Computed values

| Crystal | System | Method | Remark | Transition-state energy (relative to the separated reactants) [eV] |
|---|---|---|---|---|
| bare Ru(0001) | reaction [C4H10O3P]H* + HfCl4 → [C4H10O3P]HfCl3* + HCl at a full inhibitor layer of butylphosphonic acid (bound by BuPO3H2 → PC4H10O3* + ½ H2; 5.7 per nm²), less one molecule per cell,, 1.57 nm² cell | optB88-vdW//r2SCAN+rVV10 | not checked against measurements; a higher saddle may lie on the way; the reference layer relaxed to a lower form; the top may be a constrained point on the way into the layer | 0.91 |